PBEsol ΔSCF on HSE06 geometries gives an O atom (bonded to 2 Si at 1.62 to 1.64 Å with an angle of 157°; 2.1 Å into the amorphous SiO2 from the Si/SiO2 interface at the channel's lower face) in a stack of Al-doped HfO₂/SiO₂/Si(001) (remark: atoms' shifts narrowly missed their lab check; one small model of the interface) a core-level O 1s binding-energy shift (relative to the mean line inside the amorphous SiO2 on the channel's upper face) of 0.06 eV, an initial-state part of the O 1s shift (relative to the mean line inside the amorphous SiO2 on the channel's upper face) of 0.34 eV and a final-state (screening) part of the O 1s shift (relative to the mean line inside the amorphous SiO2 on the channel's upper face) of -0.28 eV. ωB97X-D3(BJ) gives the reactant complex of the gas-phase protolysis RhCl(CO)2 + HI → RhI(CO)2 + HCl (singlet) a H-Cl distance (bond that the reaction forms) of 2.58 Å and a H-Cl Mayer bond order (bond that the reaction forms) of 0.04. ωB97M-V//ωB97X-D3(BJ) gives gaseous GeMe2(NCO) (name: (isocyanato)dimethylgermanium) (remark: not checked against measurements) an adiabatic ionization energy of 6.79 eV. r²SCAN+rVV10 gives CH₃F/hydroxylated anatase TiO₂(001), terminal OH density 4.7 nm⁻² (molecular adsorbate, areal density 0.78 nm⁻²) (remark: the real surface's reconstruction is left out) a shortest hydrogen bond (O-H···F, from the surface's H to the acceptor) of 1.72 Å, a largest change in C-F bond length on adsorption of 0.026 Å and a largest change in C-H bond length on adsorption of -0.004 Å. harmonic transition-state theory on rev-vdW-DF2 predicts that the reaction cymene* + O* → cyclo[C(C(CH3)2)CHCHC(CH3)CHCH]* + OH* on Ru(0001) (cymene: p-cymene) (remark: this method missed its lab check on barriers) has a log10 of the forward rate constant in s⁻¹ (200 °C, per site at unit coverages) of -0.6, a log10 of the forward rate constant in s⁻¹ (300 °C, per site at unit coverages) of 1.9, a log10 of the forward rate constant in s⁻¹ (400 °C, per site at unit coverages) of 3.6 and a log10 of the backward rate constant in s⁻¹ (300 °C, per site at unit coverages) of 2.4. LAK on r²SCAN geometries gives an O atom (bonded to 2 In and 1 Zn; 3.64 Å from the defect) at an O vacancy (charge +2; the missing O was bonded to 2 Ga and 1 Zn; nearest metals Ga at 1.9 Å, Ga at 2.0 Å, Zn at 2.7 Å, Zn at 2.8 Å and Zn at 3.2 Å) in amorphous InGaZnO4 (cooled at 3 K/ps) (remark: such values missed their lab check; a learned potential made the glass) a quadrupole coupling C_Q of ¹⁷O of 4.39 MHz. HSE06-D3(BJ)//r²SCAN+rVV10 predicts that the reaction AsH3(g) → AsH2* + H* (dissociative adsorption) at the two atoms of the upper terrace's last dimer (bare Si and bare Si) on clean stepped Si(001)-2×1 with rebonded SB steps (in-plane supercell area 4.73 nm²) (remark: r2SCAN+rVV10 missed its lab check on barriers; the steps were kept buckled, though a level form with spins is lower in some methods) has an activation barrier (from the adsorbed state) of 0.59 eV, a transition-state energy (relative to the separated reactants) of -0.42 eV and a reverse barrier of 2.07 eV. LAK + Boltzmann transport with a constant mean free path predicts that barium copper arsenide (BaCu₆As₂) (P4/mmm) (geometry optimized at the r²SCAN level) (remark: the same calculation in r2SCAN missed its lab check) has an ordinary weak-field Hall coefficient at 295 K (negative if electron-like) (field along a) of 6.24 ×10⁻¹⁰ m³/C, an ordinary weak-field Hall coefficient at 295 K (negative if electron-like) (field along c) of -2.28 ×10⁻¹⁰ m³/C and an ordinary weak-field Hall coefficient at 295 K (negative if electron-like) (averaged over directions) of 3.40 ×10⁻¹⁰ m³/C.